Simulation summary

crystal, system, functional, remark, estimated outward kinetic energy of the ejected Ga atom after a recoil of 14.15 eV [eV], estimated outward kinetic energy of the ejected Ga atom after a recoil of 15.17 eV [eV]
bare GaN(10-10), "recoil ejection of Ga from the surface, kick along the outward normal to the Ga atom, which has 4 Ga-N bonds to the surface and lies 0.82 Å below the highest atom, 0.99 nm² cell at 0 K", r²SCAN molecular dynamics, not checked against measurements, 0.29, 1.82